First-principles data

| compound | system | functional | remark | result |
|---|---|---|---|---|
| gaseous AuCl(N2)⁻ | doublet, in loosely held pieces, anion of: chloro(dinitrogen)gold | ωB97X-D3(BJ) | - | Au–Cl distance 2.419 angstrom |
| gaseous AuCl(PMe3) | - | PBE0-D3(BJ) | - | d_Au-Cl (central atom-ligand bond) 2.263 angstrom; d_Au-P (central atom-ligand bond) 2.222 angstrom; IAO atomic charge at the Au center 0.29 e; Bader partial charge on the Au centre 0.06 e |
| gaseous AuCl(PEt3) | - | PBE0-D3(BJ) | - | d_Au-Cl (central atom-ligand bond) 2.266 angstrom; d_Au-P (central atom-ligand bond) 2.227 angstrom; IAO atomic charge at the Au center 0.29 e; Bader partial charge on the Au centre 0.05 e |
| gaseous AuCl(PF3) | name: chloro(trifluorophosphine)gold | ωB97X-D3(BJ) | - | Au–Cl distance 2.251 angstrom; Au–P distance 2.174 angstrom; Cl-Au-P bond angle 180 ° |
| gaseous AuCl2⁺ | triplet, cation of: gold dichloride | ωB97X-D3(BJ) | a ground state's spin is unsure | Au–Cl distance (center to ligand) 2.203 angstrom; angle subtended at Au by two Cl atoms 180 ° |
| gaseous AuCl⁺ | doublet, cation of: gold monochloride | ωB97X-D3(BJ) | - | Au–Cl distance 2.241 angstrom |